crystal	space group	case	functional	result
Hf3SnS5Se3	No. 156	-	PET-OMAD-S+D3(BJ) (machine-learned potential)	Voigt–Reuss–Hill shear modulus 29.87 GPa; Hill Young's modulus E_H 73.47 GPa; C11 131.6 GPa; C12 28.89 GPa; C13 16.37 GPa; C33 57.36 GPa
Ag2MgS2 (silver magnesium sulfide)	No. 14	-	PET-OMAD-S (machine-learned potential)	Voigt–Reuss–Hill shear modulus 12.45 GPa; Hill Young's modulus E_H 35.13 GPa; polycrystalline Poisson's ratio ν (Hill average) 0.410; v_L (polycrystal) 3.937 km/s; polycrystalline shear wave velocity 1.536 km/s; Debye temperature from elastic wave velocities 193.8 K
PdCu4Ni2	P-1	-	EAM (force field)	Voigt–Reuss–Hill shear modulus 46.60 GPa; Hill Young's modulus E_H 124.2 GPa; polycrystalline Poisson's ratio ν (Hill average) 0.332; v_L (polycrystal) 4.444 km/s; polycrystalline shear wave velocity 2.227 km/s; Debye temperature from elastic wave velocities 324.2 K
TmMn2Sn2 intermetallic	No. 139	-	PET-OMat-S (machine-learned potential)	Voigt–Reuss–Hill shear modulus 22.58 GPa; Hill Young's modulus E_H 60.10 GPa; C11 62.41 GPa; C12 50.99 GPa; C13 52.43 GPa; C33 120.2 GPa
RuAs4 (ruthenium arsenide)	No. 20	-	LDA	Voigt–Reuss–Hill shear modulus 78.17 GPa; Hill Young's modulus E_H 195.3 GPa; polycrystalline Poisson's ratio ν (Hill average) 0.249; v_L (polycrystal) 5.664 km/s; polycrystalline shear wave velocity 3.274 km/s
NaIn2GaI4 (sodium indium gallium iodide)	No. 10	-	PET-OMat-S (machine-learned potential)	Voigt–Reuss–Hill shear modulus 6.58 GPa; Hill Young's modulus E_H 17.19 GPa; polycrystalline Poisson's ratio ν (Hill average) 0.306; v_L (polycrystal) 2.329 km/s; polycrystalline shear wave velocity 1.232 km/s; Debye temperature from elastic wave velocities 120.2 K
Hf3Sn intermetallic	No. 223	-	PET-MAD-S 1.6 (machine-learned potential)	Voigt–Reuss–Hill shear modulus 41.08 GPa; Hill Young's modulus E_H 108.7 GPa; C11 192.8 GPa; C12 57.45 GPa; C44 29.06 GPa; polycrystalline Poisson's ratio ν (Hill average) 0.323
C8H10N2Se6	P1	-	rVV10	Voigt–Reuss–Hill shear modulus 5.84 GPa; Hill Young's modulus E_H 15.66 GPa; polycrystalline Poisson's ratio ν (Hill average) 0.342
SbAlO3	No. 160	-	PBEsol	Voigt–Reuss–Hill shear modulus 59.00 GPa; Hill Young's modulus E_H 151.5 GPa; polycrystalline Poisson's ratio ν (Hill average) 0.284; v_L (polycrystal) 5.796 km/s; polycrystalline shear wave velocity 3.183 km/s; Debye temperature from elastic wave velocities 471.9 K
Ag2ZrCl6	R-3	-	LDA	Voigt–Reuss–Hill shear modulus 10.34 GPa; Hill Young's modulus E_H 28.11 GPa; C11 48.77 GPa; C12 26.37 GPa; C13 24.89 GPa
Ti5Mn4Co	P4/mmm	-	PET-OMat-S (machine-learned potential)	Voigt–Reuss–Hill shear modulus 58.78 GPa; Hill Young's modulus E_H 157.2 GPa; C11 273.2 GPa; C12 110.2 GPa; C13 99.37 GPa; C33 283.8 GPa
MgHg2S3 (magnesium mercury sulfide)	No. 8	Cm ordering	SevenNet-l3i5 (machine-learned potential)	Voigt–Reuss–Hill shear modulus 14.80 GPa; Hill Young's modulus E_H 40.19 GPa; maximum zone-centre phonon frequency ω_max of the modelled cell 307.8 cm-1; total energy with respect to the Cc-ordered phase 2.336 meV per atom; polycrystalline Poisson's ratio ν (Hill average) 0.358; v_L (polycrystal) 3.454 km/s
Al4BiAs2 (aluminum bismuth arsenide)	No. 1	-	PET-OMat-S (machine-learned potential)	Voigt–Reuss–Hill shear modulus 19.60 GPa; Hill Young's modulus E_H 51.82 GPa; polycrystalline Poisson's ratio ν (Hill average) 0.322; v_L (polycrystal) 3.978 km/s; polycrystalline shear wave velocity 2.037 km/s; Debye temperature from elastic wave velocities 237.4 K
TiNb2PtCu6 intermetallic	No. 99	-	PET-OMat-S (machine-learned potential)	Voigt–Reuss–Hill shear modulus 46.84 GPa; Hill Young's modulus E_H 127.0 GPa; C11 200.1 GPa; C12 106.8 GPa; C13 136.2 GPa; C33 167.0 GPa
Cd4HgO5 (cadmium mercury oxide)	No. 12	-	SevenNet-0 (machine-learned potential)	Voigt–Reuss–Hill shear modulus 33.51 GPa; Hill Young's modulus E_H 92.57 GPa; polycrystalline Poisson's ratio ν (Hill average) 0.381; v_L (polycrystal) 4.481 km/s; polycrystalline shear wave velocity 1.963 km/s; Debye temperature from elastic wave velocities 274.2 K
Sc6In2ON	No. 123	-	SevenNet-0 (machine-learned potential)	Voigt–Reuss–Hill shear modulus 42.07 GPa; Hill Young's modulus E_H 109.3 GPa; C11 178.5 GPa; C12 48.31 GPa; C13 50.86 GPa; C33 160.9 GPa